Computed values

## Bi2 Lu6 O1 [Fm-3m]
DFT-r2SCAN results
V/N: 24 Å^3/atom

## O3 Pb1 Sr1 [Pm-3m]
DFT-HSE06 results
bulk modulus: 134 GPa

## O6 Sc1 Y3 [R-3], +3% strain applied along the [0001] axis
MACE-MPA-0 (machine-learned potential) results
energy relative to the unstrained structure: 4.917 meV atom⁻¹
σ (uniaxial, tension positive): 3.727 GPa

## C<sub>8</sub>H<sub>8</sub>BrNSe<sub>2</sub> [P2<sub>1</sub>]
rVV10 results
remark: doubtful
m<sub>h</sub>* (harmonic average over directions): 4.263 m₀

## Nb2 O8 Sr3 [R-3m]
DFT-HSE06 results
remark: doubtful
m<sub>h</sub>* (harmonic average over directions): 2.096 m₀

## Mo3 Ta1 [Immm], +1% strain applied along the [001] axis
PET-OMAD-S (machine-learned potential) results
V/N: 16 Å^3/atom

## Al4 Ba1 Ca1 Se4 Te4 [C222], -0.75% strain applied along the [010] axis
DFT-PBEsol results
effective mass of electrons: 0.39 m₀

## Fe3 Mn8 Nb1 [P3m1]
SevenNet-l3i5 (machine-learned potential) results
formation energy per atom: 0.0 eV atom⁻¹

## C<sub>52</sub>H<sub>32</sub>N<sub>6</sub> [P-1]
DD-RSH-CAM results
calculated direct band gap: 3.797 eV

## Cr1 Fe3 [P6<sub>3</sub>/mmc]
r2SCAN+SOC results
remark: doubtful
N(E) within ~0.2 eV of E<sub>F</sub>: 0.935 states/eV per atom
largest atomic spin magnetic moment: 2.505 μ_B
maximum on-site orbital magnetic moment (absolute value): 0.047 μ_B

## Al1 As1 P1 Tl1 [Cm]
DFT-HSE06 results
calculated bandgap energy: 0.9 eV

## Lu3 Sb4 Sc1 [Pm-3m], -3% strain applied along the [111] axis
DFT-PBEsol results
V/N: 26 Å^3/atom

## Se1 Ti1 [P-6m2]
GFN1-xTB (tight binding) results
θ<sub>D</sub> from elastic constants: 292.6 K

## Ru1 Sb1 [Pnma], +0.8% biaxial strain parallel to (010)
DFT-PBEsol results
N(E) within ~0.2 eV of E<sub>F</sub>: 0.966 states/eV per atom
energy relative to the unstrained structure: 0.747 meV atom⁻¹
mean in-plane stress (negative in compression): 0.900 GPa

## C40 TaSi<sub>2</sub>
SCAN results
N(E) within ~0.2 eV of E<sub>F</sub>: 0.337 states/eV per atom

## Ga5 Ni2 Rh1 Ru2 [R-3m], +0.5% strain applied along the [0001] axis
DFT-r2SCAN results
N(E) within ~0.2 eV of E<sub>F</sub>: 0.387 states/eV per atom
energy relative to the unstrained structure: 0.205 meV atom⁻¹
σ (uniaxial, tension positive): 1.150 GPa

## Ge2 Ir3 Pt1 [P-6m2]
DFT-PBEsol results
N(E) within ~0.2 eV of E<sub>F</sub>: 0.398 states/eV per atom

## Au4 Cd1 Hf1 [C2/m]
DFT-HSE06 results
N(E) within ~0.2 eV of E<sub>F</sub>: 0.272 states/eV per atom

## Ge1 Lu1 Si1 [Cmcm]
DFT-HSE06 results
remark: without LO-TO splitting
highest-frequency Γ mode without LO–TO splitting: 428 cm⁻¹

## Ba5 C6 Y1 [C2/m]
PET-OMAD-S (machine-learned potential) results
V/N: 22 Å^3/atom

## C4H6Te4 [P21/c]
PBEsol+D3(BJ) results
remark: doubtful: the cells may differ in a second way, such as a distortion that only some of them made, so their differences needn't come from the stated change
calculated bandgap energy: 0.0 eV

## Ba5 O1 Sb2 Se1 [P4/mmm]
r2SCAN+D4 results
E<sub>onset</sub> (α = 10 μm⁻¹): 1.797 eV
R(589 nm): 29.95 %
optical constant n at 589 nm: 3.186
k (589 nm): 0.820
optical constant n at 193 nm: 1.379
k (193 nm): 1.746

## ZrIn6 [Fm-3m]
DFT-HSE06 results
bulk modulus: 59 GPa

## Ag1 Au6 In2 [C2/m]
PET-MAD-S 1.6 (machine-learned potential) results
formation energy per atom: -0.1 eV atom⁻¹